Computed values

a mean-field microkinetic model on optB88-vdW//rev-vdW-DF2 (worse than guessing on published processes) run on thermal ALD recipe for IrSi (pulse order: Ir(CH₂CHCH₂)₃, SiH₂Cl₂) on IrSi(011) with Si surface termination (b < a < c cell), doses: 10 Pa for 2 s then 100 Pa for 10 s, with 5 s purges (remark: this model missed its lab check; growth from the precursor alone may be false; the model has no sink for the precursor's carbon, so any that stays limits growth; no growth of IrSi, with solid C favoured; that may be false, as this functional puts deposition too far uphill; not yet steady) finished: net Ir atom uptake per ALD cycle at 200 °C = 0.060 atoms/nm², net Si atom uptake per ALD cycle at 200 °C = 0.0096 atoms/nm²
rev-vdW-DF2 run on hydroxylated monoclinic HfO2(-111), with 2.3 terminal OH and 2.3 bridging OH per nm², band of the O-H stretch of hydrogen-bonded OH bonded to two Hf (one mode per cell) at the reacting site after the step O-H* + SiMe2(NMe2)2 → O-SiMe2(NMe2)* + HNMe2, 1.3 nm² cell (remark: such values missed their lab check in r2SCAN+rVV10; the product may have lower forms) finished: band position (harmonic approximation) = 3391 cm⁻¹
r2SCAN ΔSCF on r2SCAN+rVV10 geometries run on bare Ru(0001), I atom (bonded to 3 Ru of the surface; one of 4 alike) of reacted SiI4 (split into Si (on Ru) and 4 × I (on Ru)), coverage 0.99 per nm² (remark: its lab check passed, but had no case like this; other products may be lower) finished: I 3d5/2 core-electron binding energy (CEBE) from EF on a scale anchored to one measured line = 619.87 eV
optB88-vdW//rev-vdW-DF2 run on reaction Sc(acac)* → Sc(CH3C(O)CHC(CH2)O)* + H* on Sc/Si-terminated ScSi(010) (axes c < a < b), acac: acetylacetonate (remark: this method puts whole depositions too far uphill; the program warned about an electronic state) finished: reaction energy with each species adsorbed separately = 0.10 eV
RPBE on rescaled r2SCAN geometries run on Ag (Fm3̄m), free-standing wire, 0.47 nm across and running along [111],, 7 atoms per repeat (remark: not checked against measurements; run without spin, though it may be magnetic) finished: excess energy with respect to bulk at 0 K = 0.742 eV/atom, (E − E_bulk)/A at 0 K (A the nominal surface area) = 0.76 J/m²
DD-RSH-CAM run on α-quartz GeO₂, interstitial tantalum (Taᵢ) (remark: this charge state isn't settled) finished: nearest-neighbour Ta–O distance, charge state +5 = 1.78 Å, nearest-neighbour Ta–O distance, charge state +3 = 1.78 Å, nearest-neighbour Ta–O distance, charge state +1 = 1.80 Å
B2GP-PLYP-D3(BJ)//ωB97X-D3(BJ) run on gas-phase dissociative ionization e⁻ + MoCl(NCMe) → MoCl + MeCN⁺ + 2 e⁻, NCMe: acetonitrile (remark: not checked against measurements; a ground state's spin is unsure) finished: thermodynamic threshold (T = 0 K) = 13.52 eV
ωB97M-V/SMD//B3LYP-D4 run on hydrolysis of the Ge–H bond in the germanium cluster model Ge(GeH₃)₃–H in aqueous solution, 3 further explicit waters, in pure water, direct path with no adduct (remark: this method missed its lab check) finished: free energy of the pre-reaction complex with respect to the isolated reactants at 25 °C = 18.6 kJ mol⁻¹, relative Gibbs free energy of the TS for Ge–O formation, Ge–H cleavage and 4 H transfers at 25 °C (separated reactants = 0) = 197.5 kJ mol⁻¹, Gibbs free energy change from the separated reactants to the product complex at 25 °C = 21.0 kJ mol⁻¹
ωB97M-V//ωB97X-D3(BJ) run on the gas-phase ion-pair formation e⁻ + iPr-amd → CH3CHNC(CH3)NCH(CH3)2⁺ + CH3⁻ + e⁻, parent molecule: the neutral radical of the N,N'-diisopropylacetamidinato ligand (remark: not checked against measurements) finished: thermodynamic threshold (T = 0 K) = 9.05 eV
RPBE ΔSCF on r2SCAN+rVV10 geometries run on adsorbate-free Co(0001), O atom (in CH3O2S; bonded to S, and to Co of the surface) of reacted MeSO3H (split into CH3O2S (on Co) and OH (on Co)), coverage 1.19 per nm² (remark: not checked against measurements; other products may be lower) finished: core-level O 1s binding-energy shift (relative to O bonded to S in gaseous MeSO3H, after adding the adsorbate-free surface's work function) = -2.63 eV
r2SCAN+rVV10 run on Br-terminated Ge(111) (one Br per surface Ge atom), etch step (*Ge)3GeBr + HBr(g) → (*Ge)2GeBr2 + *GeH (HBr breaking the Ge-Ge back bond), 1.25 nm² cell finished: Ge-Br distance at the transition state (a bond that the reaction forms) = 2.45 Å, Ge-H distance at the transition state (a bond that the reaction forms) = 1.74 Å, scissile Br–H bond length in the transition structure = 1.68 Å, TS bond distance of the Ge–Ge bond cleaved in the reaction = 2.99 Å, lower bound on the imaginary frequency of the transition state = 469 cm⁻¹
transition-state theory on RPBE with rev-vdW-DF2's prefactor run on isolated C adatom on the clean, Ti-terminated TiN(111) surface (remark: the same calculation in r2SCAN+rVV10 missed its lab check on barriers; the program warned about an electronic state; the slab's magnetism may be an artefact) finished: single-path hopping rate in the most favorable direction at 25 °C = 0.0035 s⁻¹, single-path hopping rate in the most favorable direction at 100 °C = 4.6 s⁻¹, single-path hopping rate in the most favorable direction at 250 °C = 17000 s⁻¹, single-path hopping rate in the most favorable direction at 400 °C = 1.6e+06 s⁻¹
r²SCAN run on amorphous-phase Ga₂O₃, Ga atom (bonded to 5 O at 1.86 to 2.02 Å), defect-free, quenched sample 1 (remark: such values missed their lab check; a learned potential made the glass) finished: gallium-71 quadrupolar coupling C_Q = -9.0 MHz, quadrupole asymmetry parameter η = 0.37
r²SCAN run on YAl₃N₄ (Cm), magnesium-for-yttrium substitution (Mg_Y), an ordered alloy finished: Bader charge of the Mg atom in charge state +1 = 1.67 e, Bader charge of the Mg atom in charge state 0 = 1.68 e, Bader charge of the Mg atom in charge state -1 = 1.69 e
ωB97M-V//ωB97X-D3(BJ) run on AsFCl⁺ + Cl dissociation pathway of isolated AsFCl₂⁺ (remark: not checked against measurements) finished: E_diss at 0 K = 1.25 eV
ωB97M-V//r2SCAN+rVV10 run on atomic H adsorbed on GaN(0001), with three F for every four top Ga atoms, coverage 0.95 per nm² (remark: not checked against measurements; distant slab atoms move, so it may depend on the cell's size; the slab has an unscreened polarization field; a bond of the surface opens) finished: adsorbate binding energy Eb (more negative = stronger binding) = -1.63 eV, adsorption energy relative to ½ H₂ = 0.73 eV
transition-state theory on HSE06-D3(BJ)//r2SCAN+rVV10 run on otherwise hydrogen-covered silicon (001)-(2×1) surface, reaction AsH3(g) → AsH2* + H* (dissociative adsorption) at the two atoms of one dimer (bare Ge and bare Ge), 2.36 nm² cell (remark: r2SCAN+rVV10 missed its lab check on barriers) finished: log10 of the surface reaction rate constant in s⁻¹, starting from the adsorbed state, at 800 °C = 9.4, log10 of the surface reaction rate constant in s⁻¹, starting from the adsorbed state, at 1000 °C = 9.9
ωB97M-V/C-PCM//B3LYP-D4 run on Si–Cl cleavage reaction of SiH₃-Cl with HF₂⁻ in water, 3 further explicit waters, etchant at 1 mol/L, an alternative to the lowest path found, associative path (remark: this method missed its lab check; rough, as a constrained structure stands in for a saddle) finished: Gibbs free energy barrier at 25 °C (largest rise from the reactants or any preceding minimum) = 35.8 kJ mol⁻¹
RPBE run on solute Zr atom at the [001] symmetric tilt CSL boundary Σ17(410) in fcc Cu, one solute atom per 0.79 nm² (remark: the same calculation in r2SCAN missed its lab check) finished: solute binding energy at the most stable site relative to a substitutional site in bulk Cu, negative if bound = -1.45 eV
r²SCAN run on amorphous In-Zn mixed oxide with a molar In-to-Zn ratio of 1:3, O atom (bonded to 2 In and 2 Zn; 3.35 Å from the defect) at interstitial H (charge -1; as a hydroxyl; nearest metals Zn at 2.4 Å, In at 2.5 Å, Zn at 2.6 Å, In at 2.6 Å and Zn at 2.8 Å) (remark: not checked against measurements; a learned potential made the glass; metals trap two of the electrons, and in HSE06 such forms are almost never as stable as charge +1; includes a lasting rearrangement of the glass; without the cell's charged background, about 0.2 eV higher per unit of positive charge; with the core hole its sign may differ) finished: initial-state O 1s binding energy relative to the average for oxygen in the defect-free film = 0.04 eV, initial-state contribution to the O 1s binding energy shift, referenced to the same atom with no defect present = 0.04 eV
LAK on r2SCAN geometries run on amorphous In-Zn mixed oxide with a molar In-to-Zn ratio of 1:2, O atom (bonded to 1 In and 3 Zn; 3.19 Å from the defect) at an O vacancy holding one H (charge +1; as H on metal; the missing O was bonded to 2 In and 2 Zn; nearest metals Zn at 1.9 Å, In at 2.1 Å, In at 2.3 Å, Zn at 2.9 Å and Zn at 3.5 Å) (remark: such values missed their lab check; a learned potential made the glass) finished: ¹⁷O quadrupole coupling constant (C_Q) = 2.05 MHz
optB88-vdW//rev-vdW-DF2 run on the reaction PO* → O* + P* on Ir(211) (remark: the same calculation in rev-vdW-DF2 missed its lab check) finished: activation barrier relative to the adsorbed reactant = 0.73 eV
optB88-vdW//r2SCAN+rVV10 run on OH-covered Cu₂O(100) (5.6 bridging OH per nm²), a model for native Cu oxide, reaction O-H* + Ru(tmm)(CO)3 → O-Ru(CO)3(tmm·H)* (Ru(tmm)(CO)3 = tricarbonyl(trimethylenemethane)ruthenium) at a full inhibitor layer of ethanol (bound by EtOH + OH* → C2H5O* + H2O; 5.6 per nm²), less one molecule per cell,, 1.43 nm² cell (remark: not checked against measurements) finished: saddle-point energy relative to the isolated reactants = 1.34 eV, Ea from the adsorbed state = 2.13 eV, TS energy on the inhibited surface relative to that on the uninhibited surface, each at its best site = 1.17 eV, ΔE_rxn (separated reactants → adsorbed products) = 0.75 eV
DLPNO-CCSD(T)/CBS//B3LYP-D4 plus ωB97M-V/SMD solvation run on HF + SiH(OH)₂(NHSiH₃) reaction yielding SiH₃(NH₂) + SiHF(OH)₂ in water, undissociated molecules at 1 mol/L in pure water, no explicit solvent (remark: checked against only a few measurements; the continuum hydrates HF too weakly) finished: Gibbs free energy change for the reaction at 25 °C = -72.3 kJ mol⁻¹
r2SCAN+rVV10 run on layered hexagonal AlN co-doped with 12.5 cat% Mg and 12.5 cat% Zr, held flat, stress-free, one quasi-random Al36Mg6Zr6N48 cell finished: Bader charge of Al (average) = 2.52 e, Bader charge of Zr (average) = 2.31 e, Bader charge of Mg (average) = 1.71 e, Bader charge of N (average) = -2.39 e
r2SCAN-D4//ωB97X-D3(BJ) run on gaseous AsH2(iPr), name: isopropylarsine (remark: this method's mean absolute error is over its lab check's limit) finished: vertical ionization potential = 9.08 eV
RPBE//rev-vdW-DF2 run on HfN(100) slab with Hf/N termination and a CH₃C adsorbate layer, 1.03 nm² cell (remark: not checked against measurements; the program warned about an electronic state) finished: integral formation energy per adsorbate at 1.0 nm⁻², CH₄(g)/H₂(g) references = 3.48 eV, integral formation energy per adsorbate at 1.9 nm⁻², CH₄(g)/H₂(g) references = 3.49 eV, integral formation energy per adsorbate at 2.9 nm⁻², CH₄(g)/H₂(g) references = 3.49 eV, integral formation energy per adsorbate at 3.9 nm⁻², CH₄(g)/H₂(g) references = 3.48 eV, integral formation energy per adsorbate at 4.9 nm⁻², CH₄(g)/H₂(g) references = 3.57 eV, integral formation energy per adsorbate at 5.8 nm⁻², CH₄(g)/H₂(g) references = 3.62 eV
r2SCAN+rVV10 run on clean tungsten (110) surface, reaction Hf(OtBu)4 → C16H35HfO4* + H* (by C-H scission; Hf(OtBu)4 = tetrakis(tert-butoxo)hafnium) at a full inhibitor layer of ethanol (bound by EtOH → C2H5O* + ½ H2; 6.7 per nm²), 1.48 nm² cell (remark: not checked against measurements; an unconfirmed saddle) finished: saddle-point energy relative to the isolated reactants = 1.87 eV, Ea from the adsorbed state = 2.65 eV, TS energy on the inhibited surface relative to that on the uninhibited surface, each at its best site = 4.78 eV
ωB97M-V//r2SCAN+rVV10 run on CH₂F₂ adsorption complex on OH-covered amorphous SiO₂, with 4.1 OH groups/nm², coverage 0.69 per nm², intact (remark: the same calculation in r2SCAN+rVV10 missed its lab check; one small patch, and a learned potential made the glass; the surface is metastable, as it has a lower form) finished: adsorbate binding energy Eb (more negative = stronger binding) = -0.50 eV
r2SCAN+rVV10 run on O₃ adsorption complex on clean Ta(110), coverage 0.81 per nm², reacted: split into 3 × O (on Ta), 2 O-O bonds opened finished: ΔEc,nl on adsorption (nonlocal dispersion term) = -0.25 eV
r2SCAN-D4//ωB97X-D3(BJ) run on dissociative (e,2e) reaction of gas-phase PF₂Cl leading to neutral PFCl and the F⁺ ion (remark: not checked against measurements) finished: thermodynamic threshold (T = 0 K) = 22.73 eV
r²SCAN run on interstitial O at the Σ11 (113)[1-10] symmetric tilt grain boundary in fluorite NiSi2, one solute atom per 0.72 nm² (remark: not checked against measurements) finished: solute-induced change in the work of separation per solute atom in the Rice-Wang model, solute staying where cleavage leaves it (negative = embrittling) = -0.47 eV, change in ideal work of separation per area, solute remaining where cleavage leaves it = -0.10 J/m², ΔE_seg,FS of an interstitial solute from bulk NiSi₂, no solute repositioning after cleavage (negative if bound) = -2.23 eV